First-principles data

monoclinic HfO2 (space group P21/c), Mo on Hf's site, in its lowest form at each charge by DFT (r2SCAN) (remark: not checked against measurements) -> acceptor level (1-/0) above Ev 3.30 eV, linear pressure coefficient of ε(0/-1) − E_VBM 38 meV/GPa, d(EC − ET)/dp, 0/-1 level -33 meV/GPa
c-silicon, N_i, most favourable atomic arrangement for each defect charge by DFT (r2SCAN) -> donor level (0/1+) above Ev 0.22 eV, linear pressure coefficient of ε(+1/0) − E_VBM -11 meV/GPa, d(EC − ET)/dp, +1/0 level -7 meV/GPa [measured: Si (Fd-3m): defect level below the conduction band = 0.142 eV (for N, donor, implanted at 625 C, possibly interstitial N)]
molybdenum vacancy in an isolated 2H-phase MoS2 monolayer stretched biaxially by 4% by rev-vdW-DF2 (remark: such values missed their lab check) -> donor level (0/1+) above Ev -0.31 eV, donor level (0/1+) below Ec 1.22 eV, position of the +1/0 defect transition level relative to E_vac -6.25 eV, acceptor level (1-/0) above Ev 0.40 eV, acceptor level (1-/0) below Ec 0.50 eV, position of the 0/-1 defect transition level relative to E_vac -5.54 eV
4H-silicon carbide, S_Si, most favourable atomic arrangement for each defect charge by DFT (r2SCAN) (remark: the same atoms are lower as another defect; not checked against measurements) -> donor level (0/1+) above Ev 1.75 eV, linear pressure coefficient of ε(+1/0) − E_VBM 13 meV/GPa, d(EC − ET)/dp, +1/0 level -10 meV/GPa [measured: SiC (4H, P63mc): defect level below the conduction band = 410 meV (for S, donor, deeper level, assigned to cubic site, Hall effect)]
beta-Si3N4 (space group P63/m), P on N's site, in its lowest form at each charge by DFT (r2SCAN) (remark: its two charges lie on unlike sites or axes; not checked against measurements) -> transition level (0/2+) above Ev 0.95 eV, linear pressure coefficient of ε(+2/0) − E_VBM -5 meV/GPa, d(EC − ET)/dp, +2/0 level 19 meV/GPa
Ta substitutional at the W site of freestanding single-layer 2H-WS2 by hybrid DFT (HSE06) (remark: such values missed their lab check) -> acceptor level (1-/0) above Ev 0.63 eV, acceptor level (1-/0) below Ec 1.73 eV, position of the 0/-1 defect transition level relative to E_vac -5.48 eV
V_Hf center (V = vanadium) in free-standing monolayer HfSe2 (1T polytype) by r2SCAN+rVV10 (remark: such values missed their lab check) -> double acceptor level (2-/1-) above Ev 1.04 eV, double acceptor level (2-/1-) below Ec -0.08 eV, position of the -1/-2 defect transition level relative to E_vac -4.86 eV
Al7N8Sc (space group Cm, No. 8), Re_Sc, chemically ordered alloy by r2SCAN with HSE06 band edges (remark: spin-orbit coupling matters here, and is left out; less sure for a partly filled d or f shell; the host's gap may be too narrow) -> double donor level (1+/2+) above Ev 2.72 eV, double donor level (1+/2+) below Ec 2.62 eV, donor level (0/1+) above Ev 3.51 eV, donor level (0/1+) below Ec 1.83 eV
alpha-quartz SiO2 (space group P3221), P on O's site, net spin 1 μB at charge 0 and 0 μB at charge -1 by DD-r2SCAN -> acceptor level (1-/0) above Ev 6.75 eV, acceptor level (1-/0) below Ec 3.83 eV
α-aluminium oxide (space group R-3c, No. 167), F_O–H_i center, most favourable atomic arrangement for each defect charge by hybrid DFT (HSE06) (remark: the pair may not be bound; not checked against measurements) -> transition level (0/2+) above Ev 4.94 eV, linear pressure coefficient of ε(+2/0) − E_VBM -5 meV/GPa, d(EC − ET)/dp, +2/0 level 56 meV/GPa
rutile magnesium fluoride (space group P42/mnm, No. 136), Si_i by hybrid DFT (HSE06) (remark: a lower state may be missing; the host's gap may be too narrow; the guest may have taken a host atom's site; this method missed its lab check) -> acceptor level (1-/0) above Ev 8.02 eV, acceptor level (1-/0) below Ec 1.45 eV, double acceptor level (2-/1-) above Ev 8.86 eV, double acceptor level (2-/1-) below Ec 0.60 eV
monoclinic ZrO2 (space group P21/c), Ir on Zr's site by hybrid DFT (HSE06) (remark: spin-orbit coupling matters here, and is left out; less sure for a partly filled d or f shell; the host's gap may be too narrow) -> double donor level (1+/2+) above Ev 1.14 eV, double donor level (1+/2+) below Ec 4.12 eV, donor level (0/1+) above Ev 1.73 eV, donor level (0/1+) below Ec 3.54 eV, acceptor level (1-/0) above Ev 2.61 eV, acceptor level (1-/0) below Ec 2.66 eV
Al7InN8 (space group Cm, No. 8), H_i, chemically ordered alloy by DD-RSH-CAM (remark: a lower state may be missing; this method missed its lab check) -> transition level (1-/1+) above Ev 3.81 eV, transition level (1-/1+) below Ec 1.41 eV
interstitially incorporated Co in amorphous Si3N4, averaged over the lowest-energy site in each cell by HSE06 on r2SCAN geometries (remark: not checked against measurements; a learned potential made the glass; the guest binds to a flaw of the glass in some cells) -> double donor level (1+/2+) above Ev 1.65 eV, donor level (0/1+) above Ev 2.25 eV
Mn substituting for Zr in free-standing monolayer 1T-ZrS2 by r2SCAN+rVV10 with spin–orbit coupling (remark: such values missed their lab check) -> acceptor level (1-/0) above Ev 1.01 eV, acceptor level (1-/0) below Ec 0.48 eV, position of the 0/-1 defect transition level relative to E_vac -5.74 eV, double acceptor level (2-/1-) above Ev 1.57 eV, double acceptor level (2-/1-) below Ec -0.08 eV, position of the -1/-2 defect transition level relative to E_vac -5.19 eV
substitutional Zr on the W site next to Se vacancy in freestanding 2H-WSe2 monolayer by dielectric-dependent range-separated hybrid r2SCAN (remark: such values missed their lab check) -> donor level (0/1+) above Ev 0.14 eV, donor level (0/1+) below Ec 2.44 eV, position of the +1/0 defect transition level relative to E_vac -5.63 eV, acceptor level (1-/0) above Ev 0.92 eV, acceptor level (1-/0) below Ec 1.65 eV, position of the 0/-1 defect transition level relative to E_vac -4.84 eV
HfSiO4 (space group I41/amd), Ga on Si's site by r2SCAN with HSE06 band edges (remark: a charge may not be stable; the carriers may be the host's own; the host's gap may be too narrow; this method missed its lab check) -> transition level (3-/1-) above Ev 6.95 eV, transition level (3-/1-) below Ec 0.29 eV
1T-HfS2 (space group P-3m1), interstitial W by r2SCAN+rVV10 with HSE06 band edges (remark: a lower state may be missing; not converged with the cell's size; spin-orbit coupling matters here, and is left out; less sure for a partly filled d or f shell; a charge may not be stable) -> transition level (3+/4+) above Ev 0.19 eV, transition level (3+/4+) below Ec 1.67 eV
zircon (ZrSiO4), As_Si by r2SCAN with HSE06 band edges (remark: the host's gap may be too narrow; this method missed its lab check) -> transition level (1-/1+) above Ev 4.24 eV, transition level (1-/1+) below Ec 2.21 eV
N on O's site in amorphous InGaZnO4 of low density (5.24 g/cm³), at an O site originally bonded to Ga at 1.80 Å, Ga at 1.87 Å, Zn at 1.95 Å by DFT (r2SCAN) (remark: a learned potential made the glass; not checked against measurements, and a related check on crystals missed; one site in one model) -> transition level (1-/1+) above Ev 0.43 eV
h-boron nitride (space group P63/mmc, No. 194), As_B by G0W0 from r2SCAN + r2SCAN+rVV10 relaxation energies (remark: an unsure finite-size correction; the host's gap may be too narrow; not converged with the cell's size; not checked against measurements) -> double donor level (1+/2+) above Ev 0.78 eV
rutile SnO2 (space group P42/mnm), N on O's site, in its lowest form at each charge by hybrid DFT (HSE06) (remark: not checked against measurements) -> acceptor level (1-/0) above Ev 2.49 eV, linear pressure coefficient of ε(0/-1) − E_VBM 4 meV/GPa, d(EC − ET)/dp, 0/-1 level 52 meV/GPa
zinc-blende GeSi, Nb_Si, atomically ordered alloy, net magnetization 1 μB/cell (q = 0), 2 μB/cell (q = -1) by DFT (r2SCAN) (remark: this method missed its lab check) -> acceptor level (1-/0) above Ev 0.25 eV, acceptor level (1-/0) below Ec 0.53 eV
Al7BN8 (space group Cm, No. 8), C_B, chemically ordered alloy by DD-RSH-CAM (remark: this method missed its lab check) -> donor level (0/1+) above Ev 3.74 eV, donor level (0/1+) below Ec 2.18 eV, acceptor level (1-/0) above Ev 4.60 eV, acceptor level (1-/0) below Ec 1.31 eV
HfZrO4 (space group Pc), Al on Hf's site next to F on O's site, an ordered alloy, in its lowest form at each charge by DD-r2SCAN (remark: not checked against measurements) -> acceptor level (1-/0) above Ev 5.85 eV, linear pressure coefficient of ε(0/-1) − E_VBM 19 meV/GPa, d(EC − ET)/dp, 0/-1 level -6 meV/GPa